Calculations on triclinic C14H12CaN2O10 (#2) with r²SCAN+rVV10 shifted to the HSE06 gap yield an index of refraction at 22° to the a-axis for a wavelength of 589 nm of 1.62, a 589 nm refractive index along an indicatrix axis inclined at 10° to b of 1.78 and a refractive index at 589 nm at 34° to the c axis of 1.88.
With r²SCAN+rVV10 shifted to the HSE06 gap, we obtain for trigonal Cs3BrCl2 (#164) an ordinary refractive index at 589 nm of 1.61 and an index of refraction along c at a wavelength of 589 nm of 1.62.
With r²SCAN shifted to the HSE06 gap, we obtain for trigonal Ag2Sc2ZrS6 (#162) an ordinary refractive index at 589 nm of 3.51 and an index of refraction along c at a wavelength of 589 nm of 3.76.
With r²SCAN shifted to the HSE06 gap, we obtain for orthorhombic CmClF2 (#63) a RI at 589 nm (along a) of 1.78, a real part of the refractive index for E ∥ b at 589 nm of 1.83 and an index of refraction along c at a wavelength of 589 nm of 1.72.
With r²SCAN+rVV10 shifted to the HSE06 gap, we obtain for monoclinic Rb3AcBi2Se6 (#12) a refractive index n for 589 nm light polarised normal to (001) of 2.74, a real part of the refractive index for E ∥ b at 589 nm of 3.04 and a RI at 589 nm (along a) of 3.04.
Calculations on triclinic C13H6S12 (#2) with r²SCAN+rVV10 shifted to the HSE06 gap yield a 589 nm refractive index along an indicatrix axis inclined at 36° to b of 1.88, an index of refraction at 11° to the a-axis for a wavelength of 589 nm of 2.49 and a refractive index at 589 nm at 41° to the c axis of 2.69.
Calculations on monoclinic BiBS3O12 (#15) with r²SCAN shifted to the HSE06 gap+SOC yield a real part of the refractive index for E ∥ b at 589 nm of 1.71, a refractive index at 589 nm nearly parallel to a* of 1.72 and a refractive index at 589 nm at 4° to the c axis of 1.75.
Calculations on monoclinic NaMg3(HPO4)2(PO4) (#15) with r²SCAN shifted to the HSE06 gap yield a n (λ = 589 nm, E nearly ⊥ ab) of 1.59, an index of refraction at 7° to the a-axis for a wavelength of 589 nm of 1.59 and a real part of the refractive index for E ∥ b at 589 nm of 1.63.
With r²SCAN shifted to the HSE06 gap, we obtain for monoclinic LiCuPaS3 (#11) a real part of the refractive index for E ∥ b at 589 nm of 2.45, an index of refraction at 31° to the a-axis for a wavelength of 589 nm of 2.97 and a refractive index at 589 nm at 18° to the c axis of 3.48.
With r²SCAN shifted to the HSE06 gap, we obtain for monoclinic Hg3O(AsO4) (#14) an index of refraction at 15° to the a-axis for a wavelength of 589 nm of 2.18, a refractive index at 589 nm at 17° to the c axis of 2.36 and a real part of the refractive index for E ∥ b at 589 nm of 2.44.
Calculations on C12H18MoS6 (P-1) with r²SCAN+rVV10 shifted to the HSE06 gap yield a refractive index at 589 nm at 43° to the c axis of 3.54, an index of refraction at 8° to the a-axis for a wavelength of 589 nm of 2.37 and a 589 nm refractive index along an indicatrix axis inclined at 39° to b of 3.94.
With r²SCAN+rVV10 shifted to the HSE06 gap, we obtain for orthorhombic I3Cl (#36) a RI at 589 nm (along a) of 1.69, a real part of the refractive index for E ∥ b at 589 nm of 2.76 and an index of refraction along c at a wavelength of 589 nm of 3.25.
With r²SCAN+U shifted to the HSE06 gap, we obtain for MnCr3(PO4)6 (P1) an index of refraction at 9° to the a-axis for a wavelength of 589 nm of 1.66, a 589 nm refractive index along an indicatrix axis inclined at 36° to b of 1.40 and a n (λ = 589 nm, E nearly ⊥ ab) of 1.94.
Calculations on triclinic TlMoH2Br8 (#2) with r²SCAN+U+rVV10 shifted to the HSE06 gap yield an index of refraction at 36° to the a-axis for a wavelength of 589 nm of 1.48, a 589 nm refractive index along an indicatrix axis inclined at 43° to b of 2.35 and a refractive index at 589 nm at 54° to the c axis of 3.17.
Calculations on monoclinic KAgPuCl5 (#15) with r²SCAN+rVV10 shifted to the HSE06 gap yield a refractive index at 589 nm at 33° to the c axis of 1.70, an index of refraction at 52° to the a-axis for a wavelength of 589 nm of 1.71 and a real part of the refractive index for E ∥ b at 589 nm of 1.72.
With r²SCAN+U shifted to the HSE06 gap, we obtain for tetragonal Pb2UF8 (#139) an ordinary refractive index at 589 nm of 1.65 and an index of refraction along c at a wavelength of 589 nm of 1.66.
Calculations on SbF3 (P4/nmm) with r²SCAN+rVV10 shifted to the HSE06 gap yield an ordinary refractive index at 589 nm of 1.67 and an index of refraction along c at a wavelength of 589 nm of 1.51. Experimentally, SbF3 (Ama2) has a refractive index of 1.574 (at 589 nm, least principal value).
Calculations on hexagonal lutetium oxyselenide (Lu2O2Se) (#194) with r²SCAN shifted to the HSE06 gap yield an ordinary refractive index at 589 nm of 2.35 and an index of refraction along c at a wavelength of 589 nm of 2.39.
Calculations on monoclinic C14H10N4S2 (#14) with r²SCAN+rVV10 shifted to the HSE06 gap yield a refractive index at 589 nm nearly parallel to a* of 1.68, a real part of the refractive index for E ∥ b at 589 nm of 2.16 and a refractive index at 589 nm at 7° to the c axis of 2.62.
Calculations on monoclinic NaPb2BiCl8 (#10) with r²SCAN+rVV10 shifted to the HSE06 gap yield a refractive index at 589 nm at 27° to the c axis of 2.04, an index of refraction at 27° to the a-axis for a wavelength of 589 nm of 2.06 and a real part of the refractive index for E ∥ b at 589 nm of 2.07.
Calculations on LaNpF6 (Imm2) with r²SCAN shifted to the HSE06 gap yield a RI at 589 nm (along a) of 1.67, a real part of the refractive index for E ∥ b at 589 nm of 1.67 and an index of refraction along c at a wavelength of 589 nm of 1.66.
With r²SCAN shifted to the HSE06 gap, we obtain for monoclinic Cs2La2CeO6 (#12) a refractive index n for 589 nm light polarised normal to (001) of 1.78, a RI at 589 nm (along a) of 1.91 and a real part of the refractive index for E ∥ b at 589 nm of 1.91.
Calculations on monoclinic Ba2Sc2O5 (#15) with r²SCAN shifted to the HSE06 gap yield a refractive index at 589 nm at 38° to the c axis of 1.89, a real part of the refractive index for E ∥ b at 589 nm of 1.92 and an index of refraction at 40° to the a-axis for a wavelength of 589 nm of 1.96.
Calculations on rhombohedral La2CoPdO6 (#148) with r²SCAN+U shifted to the HSE06 gap yield an ordinary refractive index at 589 nm of 3.07 and an index of refraction along c at a wavelength of 589 nm of 3.01.